YMg6Zr (space group P4/mmm); r²SCAN; Y-4d N(EF) per eV per Y atom: 0.37; Zr-4d N(EF) per eV per Zr atom: 0.61
HfCo4Si2 (space group P42/mnm); r²SCAN; Hf-5d N(EF) per eV per Hf atom: 0.65; Co-3d N(EF) per eV per Co atom: 0.90; Si-3p N(EF) per eV per Si atom: 0.21
BaAcNpN4 (space group I4mm); r²SCAN; m* of holes parallel to the (001) plane: 2.0 mₑ; hole eff. mass (c direction): 2.3 mₑ
Mn2FePt (space group I-4m2); r²SCAN; principal EFG component Vzz at the Fe site: 8.80 ×10²¹ V/m²; ηQ(Fe): 0.00
AsTe (space group P-1); r²SCAN+rVV10; ε″ (interband, 3 eV): 17; ε″ (interband, 5 eV): 8.7
Sr2NiIrGe2 (space group Ibam); r²SCAN+rVV10; CIELAB lightness: 72; a* coordinate in CIELAB color space: 6; color parameter b*: 16; CIELAB chroma: 18
Mg5MnO6 (space group C2/m); r²SCAN+U; atomic volume: 9.6 Å³ per atom
Ti2Pd3Cu3 (space group R32); r²SCAN; average QTAIM atomic volume of Ti: 9.8 Å³; average QTAIM atomic volume of Pd: 17.5 Å³; average QTAIM atomic volume of Cu: 13.2 Å³